Task: estimate the RPBE on rescaled r2SCAN geometries result for a freestanding 1.75 nm thick membrane with (0001) surface orientation, made of hexagonal molybdenum monophosphide (P6̄m2) (11 atomic layers, Mo-terminated on both sides, ordered N adlayer of 5.5 atoms/nm² on the top surface) (remark: not checked against measurements).
Answer: adsorption energy per N atom (against ½ N2, negative if bound, without zero-point energy) -1.54 eV

Q: What does PBEsol on rescaled r2SCAN geometries give for a freestanding 1.02 nm thick membrane with (100) surface orientation, made of cubic scandium trialuminide (Pm3̄m) (5 atomic layers, Al-terminated on both sides, ordered N adlayer of 6 atoms/nm² on the top surface) (remark: not checked against measurements)?
A: The adsorption energy per N atom (against ½ N2, negative if bound, without zero-point energy) is -1.24 eV.

Q: What does PBEsol on rescaled r2SCAN geometries give for a freestanding 0.67 nm thick membrane with (110) surface orientation, made of cubic wolfram (Im3̄m) (3-atomic-layer slab, ordered N adsorption on the top side at a coverage of 7 × 10¹⁴ atoms/cm²) (remark: not checked against measurements)?
A: The adsorption energy per N atom (against ½ N2, negative if bound, without zero-point energy) is -1.90 eV.

Q: What does RPBE on rescaled r2SCAN geometries give for a freestanding 1.84 nm thick membrane with (010) surface orientation, made of orthorhombic nickel monosilicide (Pnma) (11-atomic-layer slab, ordered N adsorption on the top side at a coverage of 3.5 × 10¹⁴ atoms/cm²) (remark: not checked against measurements)?
A: The adsorption energy per N atom (against ½ N2, negative if bound, without zero-point energy) is -0.61 eV.

Q: What does RPBE on rescaled r2SCAN geometries give for a freestanding 0.67 nm thick membrane with (111) surface orientation, made of cubic iridium (Fm3̄m) (3-atomic-layer slab, ordered N adsorption on the top side at a coverage of 7.8 × 10¹⁴ atoms/cm²) (remark: not checked against measurements)?
A: The adsorption energy per N atom (against ½ N2, negative if bound, without zero-point energy) is 0.49 eV.

Q: What does PBEsol on rescaled r2SCAN geometries give for a freestanding 1.17 nm thick membrane with (101̄0) surface orientation, made of hexagonal elemental ruthenium (P6₃/mmc) (atomic layers: 10, termination: Ru on both faces, cut 0.78 Å above the adjacent layer, top-face adsorbate: ordered N, 8.7 at./nm²) (remark: not checked against measurements)?
A: The adsorption energy per N atom (against ½ N2, negative if bound, without zero-point energy) is -0.64 eV.

Task: estimate the PBEsol on rescaled r2SCAN geometries result for a freestanding 1.9 nm thick membrane with (110) surface orientation, made of cubic ruthenium monoaluminide (Pm3̄m) (9-atomic-layer slab, ordered N adsorption on the top side at a coverage of 7.9 × 10¹⁴ atoms/cm²) (remark: not checked against measurements).
Answer: adsorption energy per N atom (against ½ N2, negative if bound, without zero-point energy) -0.32 eV

Q: What does r2SCAN give for a free-standing 0.61 nm thick (111) film of CoSi2 (Fm-3m) (6 atomic layers, both faces Si-terminated and cut 0.77 Å above the next Co layer, with 8.2 N atoms/nm² adsorbed in an ordered layer on the top face) (remark: not checked against measurements; the adsorbed layer is unstable against desorbing as molecules)?
A: The adsorption energy per N atom (against ½ N2, negative if bound, without zero-point energy) is 1.35 eV.

Task: estimate the r2SCAN result for a freestanding 1.82 nm thick membrane with (110) surface orientation, made of cubic nickel monoaluminide (Pm3̄m) (9-atomic-layer slab, ordered N adsorption on the top side at a coverage of 8.6 × 10¹⁴ atoms/cm²) (remark: not checked against measurements; the adsorbed layer is unstable against desorbing as molecules).
Answer: adsorption energy per N atom (against ½ N2, negative if bound, without zero-point energy) 0.35 eV

Task: estimate the r2SCAN result for a freestanding 1.15 nm thick membrane with (111) surface orientation, made of cubic aluminium (Fm3̄m) (5-atomic-layer slab, ordered N adsorption on the top side at a coverage of 7.3 × 10¹⁴ atoms/cm²) (remark: not checked against measurements).
Answer: adsorption energy per N atom (against ½ N2, negative if bound, without zero-point energy) -1.47 eV

Task: estimate the RPBE on rescaled r2SCAN geometries result for a freestanding 0.64 nm thick membrane with (100) surface orientation, made of cubic titanium(III) nitride (Fm3̄m) (3-atomic-layer slab, ordered N adsorption on the top side at a coverage of 5.6 × 10¹⁴ atoms/cm²) (remark: not checked against measurements).
Answer: adsorption energy per N atom (against ½ N2, negative if bound, without zero-point energy) 1.52 eV

Task: estimate the RPBE on rescaled r2SCAN geometries result for a free-standing 0.72 nm thick (0001) film of TaN (P-6m2) (5 atomic layers, both faces Ta-terminated, with 6.7 N atoms/nm² adsorbed in an ordered layer on the top face) (remark: not checked against measurements).
Answer: adsorption energy per N atom (against ½ N2, negative if bound, without zero-point energy) -2.07 eV